Simulation summary

When amorphous SiN:H (41 at.% Si, 30 at.% N and 29 at.% H, 2.366 g/cm3) is calculated with r²SCAN with HSE06's shift (remark: a learned potential made the glass; this method failed a lab check: refractive index), the refractive index at 633 nm is 2.343. We ran r²SCAN with HSE06's shift on amorphous Si:H (62 at.% Si and 38 at.% H, 1.868 g/cm3) (remark: a learned potential made the glass; this method failed a lab check: refractive index) and found that its refractive index at 633 nm is 3.172.